Simulation summary

When a free-standing 2D crystal of SnIn2Te4 is calculated with GGA-PBEsol, the density of states within about 0.2 eV of the Fermi level is 0.255 states/eV per atom.
We ran GGA-PBE on TiMoCr2C2 (space group P4mm, No. 99) and found that its density of states within about 0.2 eV of the Fermi level is 0.630 states/eV per atom.
When alpha-Zr is calculated with GGA-PBEsol, the density of states within about 0.2 eV of the Fermi level is 1.010 states/eV per atom.
We ran LDA on ThIrZn (space group P-62m, No. 189) and found that its density of states within about 0.2 eV of the Fermi level is 0.675 states/eV per atom.
When InBNBi (space group Cm, No. 8) is calculated with rev-vdW-DF2, the density of states within about 0.2 eV of the Fermi level is 0.335 states/eV per atom and the mean Fermi velocity is 6.863 10⁵ m/s.
When Bi2Pd (space group I4/mmm) is calculated with LDA, the density of states within about 0.2 eV of the Fermi level is 0.398 states/eV per atom and the mean Fermi velocity is 8.920 10⁵ m/s.
We ran LDA on Co2SiGe (space group P4/mmm, No. 123) (-1% [110] uniaxial strain) and found that its density of states within about 0.2 eV of the Fermi level is 0.913 states/eV per atom, its mean Fermi velocity is 2.887 10⁵ m/s, its spin polarisation near the Fermi level is -33.41 %, its largest spin moment on one atom is 0.368 μB, its energy relative to the unstrained cell is -0.126 meV/atom and its uniaxial stress, positive in tension is 0.897 GPa.
When LuWAs3 (space group R-3c, No. 167) is calculated with TPSS, the density of states within about 0.2 eV of the Fermi level is 0.607 states/eV per atom.
We ran revTPSS on MoO2Se (space group P4/mmm, No. 123) (5 GPa) (remark: doubtful) and found that its density of states within about 0.2 eV of the Fermi level is 0.160 states/eV per atom and its mean Fermi velocity is 4.870 10⁵ m/s.
We ran r²SCAN on Sn2SiC (space group Cm, No. 8) (remark: doubtful: the k-mesh, or the interpolation on it, may be too coarse) and found that its density of states within about 0.2 eV of the Fermi level is 0.274 states/eV per atom.
We ran r²SCAN on WMo (space group R-3m) and found that its density of states within about 0.2 eV of the Fermi level is 0.726 states/eV per atom.
We ran LDA on WC-type MoP (-1.6% (0001) biaxial strain) and found that its density of states within about 0.2 eV of the Fermi level is 0.343 states/eV per atom, its mean Fermi velocity is 6.916 10⁵ m/s, its energy relative to the unstrained cell is 9.409 meV/atom and its mean in-plane stress, positive in tension is -6.997 GPa.
We ran rev-vdW-DF2 on GeSc2S2Te2 (space group R3m) and found that its density of states within about 0.2 eV of the Fermi level is 0.933 states/eV per atom.
We ran SCAN on BaSrRu2O6 (space group Imm2, No. 44) and found that its density of states within about 0.2 eV of the Fermi level is 0.244 states/eV per atom, its spin polarisation near the Fermi level is -98.58 % and its largest spin moment on one atom is 1.367 μB.
We ran GGA-PBE on CdGeN2 (space group P3m1, No. 156) (+3% (0001) biaxial strain) and found that its density of states within about 0.2 eV of the Fermi level is 0.166 states/eV per atom, its mean Fermi velocity is 1.769 10⁵ m/s, its energy relative to the unstrained cell is 14.19 meV/atom and its mean in-plane stress, positive in tension is 5.477 GPa.
When Hf4ZnSn (space group C2/m, No. 12) (-1.5% (001) biaxial strain) is calculated with revPBE, the density of states within about 0.2 eV of the Fermi level is 0.464 states/eV per atom, the energy relative to the unstrained cell is 4.662 meV/atom and the mean in-plane stress, positive in tension is -2.212 GPa.
We ran GGA-PBEsol on hcp Li (space group P63/mmc) (+1.8% shear strain between [11-20] and [1-100]) and found that its density of states within about 0.2 eV of the Fermi level is 0.488 states/eV per atom and its mean Fermi velocity is 7.629 10⁵ m/s.
We ran GGA-PBEsol on Sc2PdO3S (space group P-6m2, No. 187) (in the unit cell of Sc2CuO3S) and found that its density of states within about 0.2 eV of the Fermi level is 0.405 states/eV per atom.
We ran GGA-PBE on HfTiN (space group Pmn21, No. 31) ((010) plane strained biaxially by +2.4%, remaining dimensions unchanged) and found that its density of states within about 0.2 eV of the Fermi level is 0.484 states/eV per atom.
We ran revPBE on RuCoSnAl (space group P4mm, No. 99) and found that its density of states within about 0.2 eV of the Fermi level is 0.339 states/eV per atom, its mean Fermi velocity is 4.542 10⁵ m/s, its spin polarisation near the Fermi level is 12.29 % and its largest spin moment on one atom is 0.520 μB.
We ran GGA-PBEsol on a free-standing 2D crystal of HfZrSe2Te2 (under an in-plane biaxial strain of -1.5%) and found that its density of states within about 0.2 eV of the Fermi level is 0.263 states/eV per atom, its energy relative to the unstrained cell is 3.366 meV/atom and its mean in-plane stress, positive in tension is -0.876 N/m.
When NbWO4 (space group Cmmm, No. 65) (6 GPa) is calculated with GGA-PBEsol, the density of states within about 0.2 eV of the Fermi level is 0.473 states/eV per atom.
We ran GGA-PBE on ZnCo3C (space group Pm-3m, No. 221) and found that its density of states within about 0.2 eV of the Fermi level is 0.756 states/eV per atom, its spin polarisation near the Fermi level is -57.60 % and its largest spin moment on one atom is 0.379 μB.
We ran GGA-PBE on B2 TaRu (space group Pm-3m, No. 221) and found that its density of states within about 0.2 eV of the Fermi level is 1.511 states/eV per atom and its mean Fermi velocity is 3.269 10⁵ m/s.
We ran PW91 on Si2CGe (space group P3m1) and found that its density of states within about 0.2 eV of the Fermi level is 0.207 states/eV per atom.
We ran WC on Y3AlP4 (space group Pm-3m, No. 221) and found that its density of states within about 0.2 eV of the Fermi level is 0.195 states/eV per atom.
We ran GGA-PBE on CoAg (space group P-6m2, No. 187) (-2% [11-20] uniaxial strain) and found that its density of states within about 0.2 eV of the Fermi level is 0.976 states/eV per atom, its mean Fermi velocity is 3.443 10⁵ m/s, its spin polarisation near the Fermi level is -69.87 %, its largest spin moment on one atom is 1.814 μB, its energy relative to the unstrained cell is 3.318 meV/atom and its uniaxial stress, positive in tension is -3.689 GPa.
We ran WC on ZrN (space group P63/mmc, No. 194) (-1.5% (11-20) biaxial strain) and found that its density of states within about 0.2 eV of the Fermi level is 0.248 states/eV per atom, its energy relative to the unstrained cell is 9.704 meV/atom and its mean in-plane stress, positive in tension is -9.096 GPa.
We ran LDA on frohbergite (FeTe2) and found that its density of states within about 0.2 eV of the Fermi level is 0.169 states/eV per atom.
We ran r²SCAN on TaMoS2Te2 (space group P3m1) and found that its density of states within about 0.2 eV of the Fermi level is 0.561 states/eV per atom.
When TaSi3C2Ge2 (space group P3m1, No. 156) is calculated with rVV10, the density of states within about 0.2 eV of the Fermi level is 0.358 states/eV per atom.
We ran PBE+D3(BJ) on NiSbTe4 (space group P2/m) (-1.6% uniaxial strain along [100]) and found that its density of states within about 0.2 eV of the Fermi level is 0.593 states/eV per atom.